Simulation summary

PET-MAD-S 1.6 (machine-learned potential) predicts that monoclinic Fr3Cs3H2F4 in C2/m has a VRH shear modulus G of 10.02 GPa, a Young's modulus (Voigt–Reuss–Hill average) of 25.40 GPa, an ω_max(Γ) of the simulation cell of 614.2 cm-1, a formation energy referenced to the P-3m1 phases of Fr3HF2 and Cs3HF2 of -5.181 meV per atom, a Voigt-Reuss-Hill Poisson ratio ν_VRH of 0.268 and a polycrystalline longitudinal sound velocity of 2.443 km/s.

PET-OMAD-S (machine-learned potential) gives rhombohedral In5Al2Sb3As4 in R3m a VRH shear modulus G of 23.44 GPa, a Young's modulus (Voigt–Reuss–Hill average) of 60.82 GPa, an elastic stiffness constant C11 of 85.02 GPa, an elastic stiffness constant C12 of 33.80 GPa, an elastic stiffness constant C13 of 29.16 GPa and an elastic stiffness constant C33 of 95.78 GPa.